AlTaCo6 intermetallic (#123) by LDA → magnetic moment 0.17 μB/atom
L12-ordered Fe3Pt by GGA-PBEsol → magnetic moment 2.02 μB/atom [expt.: saturation moment per atom 2.24 μB (Cu3Au type, 0 K, ordered state)]
hafnium vanadium oxide (HfVO4) (#115), under 20 GPa pressure by LDA+U → magnetic moment 0.17 μB/atom
chromium selenide (Cr3Se4), sheet by RPBE → magnetic moment 1.43 μB/atom
chromium antimonide (CrSb) (#194), under 7.5 GPa pressure by PW91 → magnetic moment 1.11 μB/atom
strontium lanthanum manganese oxide (SrLa2MnO5) (#140) by PBE+U → magnetic moment 0.00 μB/atom
thallium manganese tin fluoride (TlMnSnF7) (#63) by r²SCAN → magnetic moment 0.00 μB/atom
Mn3IrN (P-4m2), -2.4% uniaxial strain along [100] by GGA-PBEsol → magnetic moment 0.00 μB/atom
NiCu intermetallic (#12) by GGA-PBEsol → magnetic moment 0.06 μB/atom
sodium nickel oxide (NaNi5O6) (#12) by PBE+U → magnetic moment 0.75 μB/atom
VBr2 (P-3m1), on the lattice of VI2 by PBE+D3(BJ) → magnetic moment 1.00 μB/atom
potassium rubidium nickel oxide (KRb3Ni2O4) (#38), (001) in-plane biaxial strain of -2.4% by r²SCAN → magnetic moment 0.40 μB/atom
vanadium silicide (VSi3) (#223), with the lattice vectors of VGe3 by r2SCAN+rVV10 → magnetic moment 0.43 μB/atom
lanthanum nickel oxide (La2NiO4) (#139), under 2 GPa pressure by GGA-PBE → magnetic moment 0.15 μB/atom
TiCoCuNi intermetallic (#99), with the lattice vectors of TiCoCuAl by GGA-PBEsol → magnetic moment 0.36 μB/atom
FeOCl (#13), uniaxial strain ε = -0.5% along [100] by rVV10 → magnetic moment 0.00 μB/atom
copper manganese antimonide (CuMnSb) (#119) by LDA → magnetic moment 0.00 μB/atom
hafnium titanium chromium nitride (HfTi2Cr2N5) (#160) by GGA-PBEsol → magnetic moment 0.42 μB/atom
CdFeOS (#160), uniaxial strain ε = -0.5% along [0001] by GGA-PBEsol → magnetic moment 0.94 μB/atom
cobalt boride (Co4B3) (#15), under 5 GPa pressure by GGA-PBEsol → magnetic moment 0.12 μB/atom
vanadium molybdenum oxide (VMoO5) (#38), with the lattice vectors of NbMoO5 by vdW-DF-C09 → magnetic moment 0.09 μB/atom
CsCl-type MnZn by GGA-PBE → magnetic moment 0.00 μB/atom
CrSSe, sheet by GGA-PBEsol → magnetic moment 0.71 μB/atom
rubidium manganese telluride (Rb2MnTe2) (#72) by WC → magnetic moment 1.00 μB/atom